r2SCAN, from the optical spectrum predicts that YSbTe (P4/nmm) has a Drude plasma frequency of 4.48 eV.